DFT results

We ran r2SCAN on vacancy-assisted K migration in Al (Fm-3m) (on Al's site, paired with a vacancy of Al) and found that its μ(K) in the lowest-energy state is 0 μB, its relaxation volume in the lowest-energy state is 19.0 Å^3 and its d$_{min}$(K-Al) in the lowest-energy configuration is 2.84 Å.